Simulation summary

According to HSE06 on r2SCAN+rVV10 geometries, a 5-layer stack of WSe2 in AbA BcB AbA BaB CbC stacking (site order: bottom to top, uppercase = anion) (remark: not checked against measurements) has a valence band maximum relative to the vacuum above (at Γ) of -5.184 eV, a share of the valence band maximum on layer 1 from the bottom of 8 %, a share of the valence band maximum on layer 2 from the bottom of 35 %, a share of the valence band maximum on layer 3 from the bottom of 36 %, a share of the valence band maximum on layer 4 from the bottom of 18 % and a share of the valence band maximum on layer 5 from the bottom of 3 %. At the rev-vdW-DF2 with spin-orbit coupling level, a 5-layer stack of WS2 in AbA CaC AbA BcB CbC stacking (site order: bottom to top, uppercase = anion) (remark: not checked against measurements) shows a valence band maximum relative to the vacuum above (at Γ) of -5.400 eV, a share of the valence band maximum on layer 1 from the bottom of 2 %, a share of the valence band maximum on layer 2 from the bottom of 12 %, a share of the valence band maximum on layer 3 from the bottom of 34 %, a share of the valence band maximum on layer 4 from the bottom of 41 % and a share of the valence band maximum on layer 5 from the bottom of 11 %. According to optB86b-vdW, MoSe2 (bottom)/MoSe2 (middle)/WSe2 (top) in AbA CaC AbA registry (stacking order: bottom → top, anions: uppercase, in-plane lattices: strained to match) (remark: not checked against measurements) has a valence band maximum relative to the vacuum above of -5.202 eV and a conduction band minimum relative to the vacuum above of -4.141 eV. According to rev-vdW-DF2 with spin-orbit coupling, a 5-layer stack of MoS2 in AbA BcB CaC AbA BcB stacking (sites lettered from the bottom, anions in capitals) (remark: not checked against measurements) has a valence band maximum relative to the vacuum above (at Γ) of -5.620 eV, a share of the valence band maximum on layer 1 from the bottom of 1 %, a share of the valence band maximum on layer 2 from the bottom of 7 %, a share of the valence band maximum on layer 3 from the bottom of 28 %, a share of the valence band maximum on layer 4 from the bottom of 47 % and a share of the valence band maximum on layer 5 from the bottom of 18 %. At the HSE06 on r2SCAN+rVV10 geometries level, a 4-layer stack of H-MoTe2 in AbA BcB AbA BaB stacking (sites lettered from the bottom, anions in capitals) (remark: not checked against measurements) shows a valence band maximum relative to the vacuum above (at Γ) of -5.126 eV, a share of the valence band maximum on layer 1 from the bottom of 11 %, a share of the valence band maximum on layer 2 from the bottom of 45 %, a share of the valence band maximum on layer 3 from the bottom of 36 %, a share of the valence band maximum on layer 4 from the bottom of 8 % and a conduction band minimum relative to the vacuum above (at 0.60 of the way from Γ to K) of -3.782 eV.